First-principles data

O4 Pb3 Sr1 (space group Cmmm, #65) by MACE-MPA-0 (machine-learned potential) => shear modulus (Hill average) 37.31 GPa, Young's modulus (Hill average) 98.21 GPa, highest zone-centre vibration of the computed cell 373.2 cm⁻¹, Poisson's ratio (Hill average) 0.316, longitudinal speed of sound in a polycrystal 3.971 km/s, transverse speed of sound in a polycrystal 2.060 km/s